DFT results

Cu2SiO4 (space group P2/c) by r²SCAN => volumetric mass density 5.04 g/cm³, atomization energy per atom 5.05 eV/atom
Sr2YO3 (space group Immm) by r²SCAN => volumetric mass density 4.87 g/cm³, decomposition energy (negative if stable) 185 meV per atom, atomization energy per atom 5.63 eV/atom, density of states at the Fermi level 0.07 per eV per atom